Calculations on a neutral B atom on In's site in clean InP(001)-2×4 with mixed dimers (2.77 nm² cell) with RPBE//r2SCAN+rVV10 (remark: r2SCAN+rVV10 missed its lab check) yield a segregation energy from the sixth atomic layer to the top atomic layer (negative if favourable) of 0.42 eV, a segregation energy from the sixth atomic layer to the second atomic layer (a fourfold site next to two cations) (negative if favourable) of -0.01 eV, a segregation energy from the sixth atomic layer to the second atomic layer (a threefold site next to one cation) (negative if favourable) of -0.19 eV and a segregation energy from the sixth atomic layer to the fourth atomic layer (negative if favourable) of -0.30 eV.

With HSE, we obtain for Al-site Si adjacent to O-site C in alpha-Al<sub>2</sub>O<sub>3</sub> in R-3c, #167 (charge +1, spin 1, about C1 symmetry, nucleus: Al with 5 O at 1.81 to 1.99 Å and 1 C at 2.18 Å, 2.18 Å from the atom with the most spin) (remark: the isotropic part lacks core polarization) a principal ²⁷Al hyperfine value (smallest in size) of 20.9 MHz, a principal ²⁷Al hyperfine value (middle in size) of 21.0 MHz and a principal ²⁷Al hyperfine value (largest in size) of 39.9 MHz.

Calculations on the gas-phase reaction MoH2Cp2 + Si(NH2)(OSiH3)3 → MoH(NHSi(OSiH3)3)Cp2 + H2 (second reactant: a molecular model of an amino group on oxide; surface modeled: silicon oxynitride) with ωB97X-D3(BJ) yield a reaction entropy at 298 K and 1 bar of -95.1 J/(mol K) and a zero-point contribution to the reaction enthalpy of -14.8 kJ/mol.

Calculations on the reaction Rh(acac)(cod)* → Rh(cod)* + acac* on Rh(211) precovered with 11.2 H per nm² (1.78 nm² cell, acac: acetylacetonate, cod: 1,5-cyclooctadiene) with harmonic transition-state theory on rev-vdW-DF2 (remark: this method missed its lab check on clean surfaces' barriers; only an estimate, as no saddle converged; may be too fast, as any rise to the separated fragments isn't counted) yield a log10 of the forward rate constant in s⁻¹ (200 °C) of 10.3, a log10 of the forward rate constant in s⁻¹ (300 °C) of 11.0 and a log10 of the forward rate constant in s⁻¹ (400 °C) of 11.5.

Calculations on a Ga atom (neighbours O at 1.83, 1.85 and 1.87 Å; H at 1.64 Å; nearest metal Ga at 2.98 Å; 1.64 Å from the defect) at an O vacancy holding two H (charge +2; as one H on metal and a hydroxyl; the missing O was bonded to 2 Ga and 1 Zn; nearest metals Ga at 1.8 Å, Zn at 1.9 Å, Ga at 2.8 Å, Ga at 3.2 Å and In at 3.5 Å) in amorphous In-Ga-Zn oxide (In:Ga:Zn = 10:1:1) with HSE06 ΔSCF on r2SCAN geometries (remark: not checked against measurements; a learned potential made the glass; without the cell's charged background, about 0.2 eV higher per unit of positive charge) yield a core-level Ga 2p binding-energy shift (relative to its element's mean in the defect-free film) of 0.05 eV.

Calculations on Ga-site Zn adjacent to Ga-site Be in wurtzite GaN (total spin moment of 0 μB in the 0 charge state and 1 μB in the -1 charge state) with HISS (remark: one charge is never the lowest (negative U); a lower electronic state was found; the carrier changes its orbital on the way; one vibration describes it poorly; from an extrapolated curve; such barriers missed their lab check, and real ones can be far lower) yield a classical capture barrier from the configuration-coordinate curves (electron capture at charge 0) of 0.12 eV.

With GGA-PBEsol, we obtain for diffusion of the pair of substitutional Ag and a vacancy on Si sites along the (112)[1-10] symmetric tilt grain boundary in C11b WSi2 (remark: not checked against measurements) a migration barrier (along [11-1]) of 3.43 eV.

With r²SCAN, we obtain for a free-standing 1.13 nm thick (110) film of CoSi2 in Fm-3m (6 atomic layers, with 5 N atoms/nm² adsorbed in an ordered layer on the top face, 300 K, current along [1-10]) (remark: not checked against measurements; the adsorbed layer is unstable against desorbing as molecules) a ballistic conductance per width (Fermi level shifted by -0.2 eV) of 8.35 G₀/nm, a ballistic conductance per width (Fermi level shifted by -0.1 eV) of 7.69 G₀/nm, a ballistic conductance per width (Fermi level shifted by +0.1 eV) of 7.20 G₀/nm and a ballistic conductance per width (Fermi level shifted by +0.2 eV) of 8.01 G₀/nm.

Calculations on Ru_Mo at a ⟨100⟩-type edge dislocation in cubic Mo in Im-3m, #229 (⟨100⟩(011) slip system, dislocation line along ⟨011⟩, one defect every 8.9 Å along the dislocation) with GGA-PBEsol yield a distance from Ru to its nearest atom (at the core) of 2.52 Å, a Löwdin charge of Ru (at the core) of 0.11 e, a distance of its best site from the core's centre of 1.7 Å and an excess Voronoi volume of its best site in the clean core of -6.2 %.

With r2SCAN on HSE06 geometries, we obtain for Hf-site Sr adjacent to Hf-site Nb in baddeleyite-type HfO<sub>2</sub> (charge -2, spin 1/2, about C1 symmetry, nucleus: O with 1 Nb at 2.04 Å and 2 Hf at 2.06 to 2.12 Å, 2.04 Å from the atom with the most spin) (remark: in a test radical the isotropic part was over 25% off the all-electron value) an isotropic ¹⁷O hyperfine coupling a of -0.82 MHz and an axial ¹⁷O hyperfine coupling b (A∥ = a + 2b) of -3.56 MHz.

With ωB97X-D3(BJ), we obtain for gaseous VCl3(OSiMe3) (name: trichloro(trimethylsiloxo)vanadium) a zero-point energy of 3.290 eV.

With LAK on r2SCAN geometries, we obtain for an O atom (bonded to 1 In and 3 Zn; 1.91 Å from the defect) at interstitial H (charge +1; as a hydroxyl; nearest metals Zn at 2.4 Å, Zn at 2.4 Å, In at 2.5 Å, In at 2.6 Å and In at 2.7 Å) in amorphous 2:1:3 indium-gallium-zinc oxide (remark: such values missed their lab check; a learned potential made the glass) a quadrupole coupling C_Q of ¹⁷O of -3.47 MHz.

Calculations on an In atom (neighbours O at 2.13, 2.14 and 2.32 Å; H at 2.38 Å; nearest metal Zn at 2.97 Å; 2.38 Å from the defect) with the most spin in its sphere at an O vacancy holding one H (charge 0; as H on metal; the missing O was bonded to 2 In and 1 Ga; nearest metals Ga at 1.8 Å, In at 2.4 Å, In at 2.5 Å, Ga at 3.1 Å and Zn at 3.2 Å) in amorphous In-Ga-Zn oxide (In:Ga:Zn = 3:1:2) with LAK on r2SCAN geometries (remark: not checked against measurements; a learned potential made the glass; it may ionize in a larger cell; the isotropic part lacks core polarization; this form is never the stable one in HSE06) yield an isotropic ¹¹⁵In hyperfine coupling of 7273 MHz, a principal ¹¹⁵In hyperfine value (smallest in size) of 7194 MHz, a principal ¹¹⁵In hyperfine value (middle in size) of 7196 MHz and a principal ¹¹⁵In hyperfine value (largest in size) of 7428 MHz.

With ωB97M-V/SMD//B3LYP-D4, we obtain for the second transition state in the aqueous cleavage of the Si-C bond of Si(OH)2F-CH3 (a cluster model of a low-k organosilicate) by water (helped by NH3) (3 further explicit waters, etchant at 1 mol/L, associative path; at this point: Si-C breaks and H transfer) a Si-C Wiberg bond order (bond to the leaving group) of 0.24, an intrinsic atomic orbital charge on the central Si of 1.92 e and an intrinsic atomic orbital charge on the leaving C of -0.98 e.

Calculations on Al/Ru-terminated RuAl(110) with one Ru atom 4.2 Å below the surface replaced by Zn with RPBE on rescaled rev-vdW-DF2 geometries (remark: the same calculation in rev-vdW-DF2 missed its lab check on pure metals) yield a substitution energy (Zn taken from solid Zn, Ru returned to solid Ru) of 0.58 eV.

With ωB97M-V/SMD//B3LYP-D4, we obtain for the aqueous cleavage of the Si-O bond of SiF3-OSi(OH)3 (a cluster model of SiO2) by OH⁻ (2 further explicit waters, etchant at 1 mol/L, associative path) (remark: this method missed its lab check) a Gibbs energy of the reactant complex relative to the separated reactants (25 °C) of -33.6 kJ/mol, a Gibbs energy of the first transition state relative to the separated reactants (Si-O forms and H transfer, 25 °C) of -23.0 kJ/mol, a Gibbs energy of the first intermediate relative to the separated reactants (adduct, 25 °C) of -100.2 kJ/mol, a Gibbs energy of the second intermediate relative to the separated reactants (adduct, 25 °C) of -64.5 kJ/mol, a Gibbs energy of the third transition state relative to the separated reactants (Si-O breaks and 2 H transfers, 25 °C) of -26.4 kJ/mol and a Gibbs energy of the product complex relative to the separated reactants (25 °C) of -93.7 kJ/mol.

With ωB97M-V//ωB97X-D3(BJ), we obtain for an intermediate minimum on the potential energy surface for the gas-phase ligand exchange B(CH<sub>2</sub>CH<sub>3</sub>)<sub>2</sub>(CH<sub>3</sub>) + Zn(C<sub>2</sub>H<sub>5</sub>)<sub>2</sub> → B(CH<sub>2</sub>CH<sub>3</sub>)<sub>3</sub> + Zn(C<sub>2</sub>H<sub>5</sub>)(CH<sub>3</sub>) (S = 0, new bonds formed and old bonds not yet broken) (remark: not checked against measurements) an enthalpy at 298 K relative to the separated reactants of -0.1 kJ/mol.

Calculations on the nearest metal to an H on metal at an O vacancy holding one H (charge +1) in amorphous 5:1:6 indium-gallium-zinc oxide with LAK ΔSCF on r2SCAN geometries (remark: not checked against measurements; a learned potential made the glass; without the cell's charged background, about 0.2 eV higher per unit of positive charge; some sites include a lasting rearrangement of the glass) yield a core-level In 3d binding-energy shift (relative to its element's mean in the defect-free film, mean over 7 sites where that is In) of 0.16 eV, a core-level In 3d binding-energy shift (relative to its element's mean in the defect-free film, lowest of 7 sites where that is In) of -0.06 eV, a core-level In 3d binding-energy shift (relative to its element's mean in the defect-free film, highest of 7 sites where that is In) of 0.36 eV, a core-level Zn 2p binding-energy shift (relative to its element's mean in the defect-free film, mean over 8 sites where that is Zn) of 0.25 eV, a core-level Zn 2p binding-energy shift (relative to its element's mean in the defect-free film, lowest of 8 sites where that is Zn) of 0.06 eV and a core-level Zn 2p binding-energy shift (relative to its element's mean in the defect-free film, highest of 8 sites where that is Zn) of 0.45 eV.

Calculations on interstitial O near the interface of Al2SiO5 on GaN(0001) (3.1 Å into the amorphous Al2SiO5 from interface 2, the N face, (000-1), of GaN against Al2SiO5, bonded to 1 Al + 1 O at charge +1, bonded to 1 Al + 1 Si at charge -2) with HISS (remark: one site in one model; includes a wider rearrangement of the stack; the defect moves or rebonds away from this site; the same calculation in HSE06 missed its lab check) yield a transition level above valence band of GaN (0/-2) of 2.29 eV.

Calculations on the surface reaction Ti(C<sub>6</sub>H<sub>6</sub>)<sub>2</sub>_ads → Ti(C<sub>6</sub>H<sub>6</sub>)_ads + C<sub>6</sub>H<sub>6</sub>_ads at the Si/Ti-terminated (0001) surface of Ti<sub>5</sub>Si<sub>3</sub> with harmonic transition-state theory on rev-vdW-DF2 (remark: this method missed its lab check on barriers) yield a log10 of the forward rate constant in s⁻¹ (200 °C) of 6.0, a log10 of the forward rate constant in s⁻¹ (300 °C) of 7.3, a log10 of the forward rate constant in s⁻¹ (400 °C) of 8.2 and a log10 of the reaction probability per collision from the gas (300 °C) of 0.0.

With PBEsol on r2SCAN geometries, we obtain for Be diffusion by exchange with a vacancy in hexagonal Pd<sub>2</sub>Si in P-62m, #189 (substitutional on the Pd site, paired with a Pd vacancy, chemical potentials limited by the elemental phases or spontaneous vacancy formation, competing compounds neglected) (remark: the same calculation in r2SCAN missed its lab check; the whole cell distorts, so it may depend on the cell's size; diffusion in real samples may be far faster) an activation energy of diffusion with equilibrium vacancies (Pd-rich) of 2.64 eV and an activation energy of diffusion with equilibrium vacancies (Si-rich) of 1.49 eV.

With r2SCAN with semicore states, we obtain for a Ga atom (bonded to 5 O at 1.85 to 2.05 Å) in amorphous Ga-Zn-O with Ga:Zn = 1:1 (defect-free quenched configuration #8) (remark: such values missed their lab check; a learned potential made the glass) a quadrupole coupling C_Q of ⁷¹Ga of 9.5 MHz.

With HISS + transition-state theory with a kT/h prefactor, we obtain for a Si dangling bond (backed by three Si, a centre of the Pb family) near the interface of Si(001)/SiO<sub>2</sub> interface, model 3 (0.9 Å into the Si from interface 1, total charge 0, reaction: Si-F → bare Si + F in a nearby bond) (remark: one path at one site in one model; more than one step, with one saddle converged; a lower spin state wasn't relaxed; not checked against measurements) a log10 of the forward rate per second (at 125 °C) of -27.7, a log10 of the forward rate per second (at 400 °C) of -10.9, a log10 of the reverse rate per second (at 125 °C) of -4.2 and a log10 of the reverse rate per second (at 400 °C) of 3.0.

Calculations on the reaction SiH2Cl2* → SiH2Cl* + Cl* on Si-terminated TaSi2(10-12) precovered with 3.9 N(CH3)2 per nm² (1.53 nm² cell) with r2SCAN+rVV10//rev-vdW-DF2 (remark: the same calculation in rev-vdW-DF2 missed its lab check on clean surfaces' barriers; an adsorbed state may be short-lived; it may split as it lands; the layer rearranges into a higher form than its reference, and a lower one may exist; further bonds break past the saddle) yield an activation barrier from the adsorbed reactant of 0.95 eV.

Calculations on a C atom (bonded to 3 H and N) of intact adsorbed MeNH2 on pristine NiSi(010) in the Pnma setting with b as the smallest lattice parameter (0.89 nm⁻² coverage) with RPBE ΔSCF on r2SCAN+rVV10 geometries (remark: its lab check passed, but had no case like this; the thin slab distorts; the surface is metastable, as it has a lower form) yield a core-level C 1s binding energy (from the Fermi level, calibrated to one measured line) of 286.69 eV.

With r²SCAN, we obtain for Be on Ga's site next to Fe on Ga's site in β-Ga2O3 in C2/m (in its lowest form at each charge) (remark: not checked against measurements) a transition level above valence band (+1/0) of 0.71 eV, a pressure coefficient of the transition level's height above the valence band (+1/0) of 15 meV/GPa and a pressure coefficient of the transition level's depth below the conduction band (+1/0) of 30 meV/GPa.

Calculations on polar orthorhombic (Pca21) ZrO<sub>2</sub> with Sn on 6.25% of the cation sites ((111) thin film under +2% biaxial strain, one quasirandom Zr<sub>30</sub>Sn<sub>2</sub>O<sub>64</sub> supercell) with LDA (remark: not checked against measurements) yield a calculated band gap (counting any defect levels) of 3.59 eV.

Calculations on the gas-phase protolysis Rh(Me-amd)(CO)<sub>2</sub> + N<sub>2</sub>H<sub>4</sub> → Rh(NH<sub>2</sub>NH)(CO)<sub>2</sub> + HMe-amd (HMe-amd: N,N'-dimethylacetamidine, Me-amd: N,N'-dimethylacetamidinate) with ωB97X-D3(BJ) yield a Rh-N distance (new bond in the first product) of 2.01 Å, a Rh-N Mayer bond order (new bond in the first product) of 1.17, a Hirshfeld charge on the Rh in the first product of 0.15 e, a H-N distance (new bond in the second product) of 1.00 Å and a H-N Mayer bond order (new bond in the second product) of 0.97.

With GGA-PBEsol, we obtain for tetragonal (P42/nmc) HfO2 with Lu on 6.25% of the cation sites and compensating vacancies on 1.56% of the O sites (clamped to the polar phase's (001) plane at -2% biaxial strain, in its own lowest orientation, one quasi-random Hf30Lu2O63 cell) (remark: not checked against measurements) a shortest edge of the pseudocubic cell of 4.928 Å, a middle edge of the pseudocubic cell of 5.102 Å and a longest edge of the pseudocubic cell of 5.131 Å.

Calculations on F on O's site in amorphous In-Ga-Zn oxide (In:Ga:Zn = 1:1:2) (at an O site originally bonded to In at 2.04 Å, Zn at 2.07 Å, Zn at 2.10 Å, In at 2.17 Å) with DD-PBE0 (remark: a learned potential made the glass; not checked against measurements; one site in one model; one of its charges may have a lower form) yield a transition level below conduction band (+1/-1) of 0.07 eV.

With HSE06 on r2SCAN+rVV10 geometries, we obtain for wz-AlN:Zn,Ge with 12.5% Zn and 12.5% Ge as percentages of all cation sites (unstressed, one Al<sub>36</sub>Zn<sub>6</sub>Ge<sub>6</sub>N<sub>48</sub> SQS, uniform polarity inversion across the flat-layer hexagonal state) (remark: not checked against measurements) a switching barrier of 296.3 meV per formula unit.

With RPBE//r2SCAN+rVV10, we obtain for the etch step (*O)SiF3 + HCl(g) + NH3(g) → *OH + NH3(g) + SiClF3(g) (HCl breaking the last Si-O back bond, with NH3 as the proton's relay; once the site has reacted with 2 HF) on hydroxylated α-cristobalite SiO<sub>2</sub>(101) (4.9 OH/nm², single silanols) (A<sub>cell</sub> = 1.63 nm²) (remark: r2SCAN+rVV10 missed its lab check on barriers; a higher saddle may lie on the way; the saddle covers only a later part of the step) a transition-state energy (relative to the separated reactants) of 0.84 eV.